Computed values

clean Cu(111) surface, reaction HfCl4 → HfCl3* + Cl* at a full inhibitor layer of 1,2-ethanedithiol (bound by ethanedithiol → C2H5S2* + ½ H2; 6.1 per nm²), less one molecule per cell,, 10 Pa gas pressure, 1.48 nm² cell | transition-state theory on r2SCAN+rVV10 (remark: not checked against measurements; a surface atom is drawn up, over an unknown barrier; an unconfirmed saddle; the product can fall back, so it assumes a further step that takes 1 s; the reference layer relaxed to a lower form; with estimated vibrations) | log10(net TOF / s⁻¹) at 150 °C, without competing reactions: -23.0 | log10(net TOF / s⁻¹) at 250 °C, without competing reactions: -19.7 | log10(net TOF / s⁻¹) at 350 °C, without competing reactions: -18.5
bare cubic-phase TaN(100) with a distortion, HfCl4 adsorbed on a full inhibitor layer of ethanol (bound by EtOH → C2H5O* + ½ H2; 7.8 per nm²), less one molecule per cell,, 1.54 nm² supercell | r2SCAN+rVV10 (remark: not checked against measurements; its electronic state is in doubt; the adsorbed precursor has a lower state, perhaps behind a barrier; the ideal slab's distortion is peculiar to this cell) | molecular adsorption energy, E(surface + molecule) − E(surface) − E(molecule): -0.40 eV
clean W(110) surface, (cyclopentadienyl)tris(dimethylamido)hafnium adsorbed on a full inhibitor layer of butyltrihydroxysilane (bound by Si(nBu)(OH)3 → SiC4H11O3* + ½ H2; 5.4 per nm²), 1.48 nm² supercell | r2SCAN+rVV10 | minimum distance between hydrogen atoms of the molecule and hydrogen atoms of the inhibitors: 2.22 angstrom | height of the precursor's Hf relative to the undisturbed layer's topmost non-H atom: 2.8 angstrom | net Bader charge on the adsorbed molecule: 0.02 e
non-crystalline HfO2 with 6.7 surface OH groups per square nanometer, reaction O-H* + ZrCl4 → O-ZrCl3* + HCl at a full inhibitor layer of (dimethylamino)trimethylsilane (bound by SiMe3(NMe2) + H* → SiC3H9* + C2H7N; 2.5 per nm²), 10 Pa gas pressure, 1.19 nm² cell | transition-state theory on rev-vdW-DF2//r2SCAN+rVV10 (remark: not checked against measurements; one patch of a glass that a learned potential made; with estimated vibrations) | Arrhenius activation energy of the reaction from the adsorbed state at 250 °C: 0.80 eV | decadic logarithm of the rate coefficient in s⁻¹ for reaction out of the adsorbed state at 250 °C: 5.3 | log10 of the rate constant of the reverse reaction in s⁻¹ at 250 °C: 10.3 | lg of the reactive collision probability at the surface at 250 °C: -6.2
clean Mo(110) surface, reaction Ta(NtBu)(NMe2)3 → Ta(NtBu)(NMe2)2* + NMe2* (Ta(NtBu)(NMe2)3 = (tert-butylimido)tris(dimethylamido)tantalum) at a full inhibitor layer of (dimethylamino)trimethylsilane (bound by SiMe3(NMe2) → SiC5H14N* + ½ H2; 2.0 per nm²), 10 Pa gas pressure, 1.54 nm² cell | transition-state theory on optB88-vdW//r2SCAN+rVV10 (remark: not checked against measurements; from a constrained structure, not a true saddle; the inhibitors move aside, over an unknown barrier; with estimated vibrations) | decadic logarithm of the rate coefficient in s⁻¹ for reaction out of the adsorbed state at 250 °C: -8.6
Si(100)-(2×1), with one H on each dimer atom, carrying the product of Si-H* + Ru(cymene)(chd) → Si-Ru(cymene)(chd·H)*, reaction Ru(cymene)(chd·H)* + H2 → RuH(cymene)* + chd·H2, 1.18 nm² supercell | optB88-vdW//r2SCAN+rVV10 (remark: not checked against measurements; the gaseous product is hardly bound there; the precursor's own reaction is doubtful) | final-state energy with products adsorbed, relative to reactants at infinite separation: -0.26 eV
clean Ru(10-10) surface, reaction HfCl4 → HfCl3* + Cl* at a full inhibitor layer of (dimethylamino)trimethylsilane (bound by SiMe3(NMe2) → SiC5H14N* + ½ H2; 2.2 per nm²), 10 Pa gas pressure, 0.92 nm² cell | transition-state theory on optB88-vdW//r2SCAN+rVV10 (remark: not checked against measurements; from a constrained structure, not a true saddle; its electronic state is in doubt; r2SCAN+rVV10's magnetism here may be an artefact; the rate leaves out the wait in a deeper state, so may be far too fast; the top may be a constrained point on the way into the layer; with estimated vibrations) | log10(net TOF / s⁻¹) at 150 °C, without competing reactions: 3.9 | log10(net TOF / s⁻¹) at 250 °C, without competing reactions: 3.2 | log10(net TOF / s⁻¹) at 350 °C, without competing reactions: 1.3
Si0.5Ge0.5(100)-(2×1), with one Cl on each dimer atom, (tert-butyl)phosphine adsorbed, 1.22 nm² cell | r2SCAN+rVV10 (remark: not checked against measurements; a lower, reacted state exists; one random arrangement of the alloy) | molecular adsorption energy, E(surface + molecule) − E(surface) − E(molecule): -0.35 eV